Computed values

formula	case	functional	remark	result
a-HfO2 at a surface coverage of 6.7 OH/nm²	reaction O-ZrCl3* + H2O → O-ZrCl2(OH)* + HCl (co-reactant's ligand exchange; following O-H* + ZrCl4 → O-ZrCl3* + HCl; the grafted Zr is bonded to one O and one OH of the surface), slab area 1.19 nm² per cell	r2SCAN+rVV10	one patch of a glass that a learned potential made; the saddle may be that of another motion	TS bond length of the new H-Cl bond 1.28 angstrom; TS bond length of the new Zr-O bond 1.94 angstrom; saddle-point distance R(O···H) of the bond broken in the reaction 2.74 angstrom; saddle-point distance R(Zr···Cl) of the bond broken in the reaction 3.19 angstrom
Co(0001) clean surface	reaction Cl* + H* → HCl (ligand's removal by adsorbed hydrogen; following HCl → Cl* + H*), periodic surface cell, 0.84 nm²	r2SCAN+rVV10	-	transition-state interatomic distance of the H–Cl bond made in the reaction 1.30 angstrom; TS bond length r(H–Co), shortest of 3 bonds broken in the reaction 2.61 angstrom; TS bond length r(H–Co), longest of 3 bonds broken in the reaction 3.64 angstrom; TS bond length r(Cl–Co), shortest of 3 bonds broken in the reaction 2.81 angstrom; TS bond length r(Cl–Co), longest of 3 bonds broken in the reaction 3.84 angstrom; lower bound on the magnitude of the imaginary frequency at the transition state 204 1/cm